First-principles data

transition-state theory on HSE06-D3(BJ)//r2SCAN+rVV10 gives the reaction O-[C5H13O2Si]* + Hf(NMe2)4 → O-Hf(NMe2)3* + [C5H13O2Si]NMe2 (Hf(NMe2)4 = tetrakis(dimethylamido)hafnium) at a full inhibitor layer of trimethoxy(propyl)silane (bound by Si(nPr)(OMe)3 + H* → SiC5H13O2* + CH4O; 2.8 per nm²), less one molecule per cell, on amorphous SiO₂ surface bearing 4.1 OH groups per nm² (1.45 nm² supercell, gas pressure 10 Pa) (remark: not checked against measurements; an unconfirmed saddle; one patch of a glass that a learned potential made; the slab has a lower form; with estimated vibrations) a log10 of the rate constant of the reaction from the adsorbed state in s⁻¹ (250 °C) of -11.6.

r2SCAN+rVV10 predicts that the band of the antisymmetric C-H stretch of CH3 bonded to Ge (2 modes per cell) at the reacting site after the step SiH3CH3(g) → SiH3* + CH3* (at neighbouring atoms of two dimers in one row (bare Ge and bare Ge)) on otherwise H-covered Si(001)-2×1 (2.4 nm² cell) (remark: not checked against measurements; this method's intensities are noisy on Si and Ge, and weak ones by twofold or more; the product may have lower forms) has an infrared intensity (per cell, field normal to the surface) of 0.1 km/mol.

r2SCAN + Landauer transport predicts that the FeB-type TiSi(010) / 4 atomic planes of hcp Ru(0001) / FeB-type TiSi(010) junction (lowest layer named first, shared in-plane supercell holding 3:15:3 surface cells, peak strain 2.1%, angle between close-packed rows across the lower interface 8°, across the upper 8°) (remark: this method missed its lab check on sharp joins of pure metals; an idealized interface; it has moments that may be an artifact; a lower structure may exist) has a specific resistance of 7.39 fΩ m², a mean electron reflection probability of 64.9 % and a Landauer conductance per area of 0.08779 ×10¹⁵ S/m².

HSE06 on r2SCAN geometries predicts that an O atom (bonded to 3 In and 1 Ga; 3.21 Å from the defect) at an O vacancy holding one H (charge -1; as H on metal; the missing O was bonded to 3 In and 1 Ga; nearest metals Ga at 1.9 Å, In at 2.6 Å, In at 2.7 Å, In at 3.1 Å and Ga at 3.2 Å) in a-InGaZnO₄ at a low density of 5.53 g/cm³ (remark: such values missed their lab check; a learned potential made the glass; metals trap two of the electrons, and in HSE06 such forms are almost never as stable as charge +1; includes a lasting rearrangement of the glass; the sign means little, as η is near 1) has a quadrupole coupling C_Q of ¹⁷O of 1.92 MHz.

scalar-relativistic CCSD(T) gives an isolated neutral Si–Sc atom pair (zero of energy at infinitely separated atoms, lowest electronic state obtained) (remark: not checked against measurements) an interaction energy (1.6 Å apart) of 5.051 eV, an interaction energy (1.8 Å apart) of 1.312 eV, an interaction energy (2 Å apart) of -0.399 eV and an interaction energy (2.2 Å apart) of -1.289 eV.

PBE0-D3(BJ) gives the gas-phase reaction Cr(CO)5(SMe2) → Cr(CO)5 + Me2S a Cr-S distance to the leaving ligand in the reactant of 2.405 Å, a total Wiberg-Mayer bond order to the leaving ligand of 0.35, a relaxed force constant of the bond that breaks of 102 N/m, a Bader charge on the leaving ligand in the reactant of 0.13 e and an electronic dissociation energy to unrelaxed fragments of 153 kJ/mol.

a collision-limit estimate on r2SCAN-D4//PBE0-D3(BJ) gives the gas-phase reaction Cu(hfac)2(PH3) → Cu(hfac)2 + PH3 (hfac: hexafluoroacetylacetonato) (remark: not checked against measurements) a log10 of an upper bound on the high-pressure rate constant in s⁻¹ (200 °C) of 12.8.

r2SCAN gives a •As≡Ga3 center near the interface of HfO₂ on GaAs(110) (1.2 Å into the GaAs from interface 2, the lower (110) face of GaAs against HfO2, total charge +1, reaction: As-H + H in a bond of the channel → bare As + H2) (remark: one path at one site in one model; the bonds that change differ from those named; the H2 is bound to the site; the end is hardly a minimum; the products have a lower arrangement; a lower spin state wasn't relaxed; not checked against measurements) a reverse barrier of 0.05 eV and a reaction energy (final less initial state) of 1.62 eV.

r2SCAN+rVV10 gives host Zn-O bond close to the interface of an amorphous HfO₂ film on amorphous In₃GaZn₂O₈ (0.9 Å into the amorphous HfO2 from interface 1, total charge 0, reaction: among the atoms of Zn-O + HF, a step that breaks O-H and Hf-O and forms Zn-O, O-Hf and O-H) (remark: one path at one site in one model; not checked against measurements) a reaction energy (final less initial state) of -0.55 eV.

r2SCAN+rVV10 gives the reaction BuPO3H2 → O2P(OH)Bu* + H* (by O-H scission; BuPO3H2 = butylphosphonic acid) on bare Co(0001) (1.47 nm² cell) (remark: this method missed its lab check on barriers) an activation barrier (from the adsorbed state) of 0.32 eV and a transition-state energy (relative to the separated reactants) of -1.43 eV.

optB88-vdW//rev-vdW-DF2 gives SiCl adsorbed on Si-terminated NiSi2(111) (remark: the same calculation in rev-vdW-DF2 missed its lab check) a formation energy (against SiH4(g), HCl(g) and H2(g)) of -0.86 eV.

HSE06 on r2SCAN geometries gives an In atom (bonded to 5 O at 2.04 to 2.27 Å) in amorphous In-Ga-Zn oxide (In:Ga:Zn = 2:1:1) (defect-free, quenched sample 6) (remark: such values missed their lab check, which had only other elements; a learned potential made the glass) a quadrupole coupling C_Q of ¹¹⁵In of 208 MHz.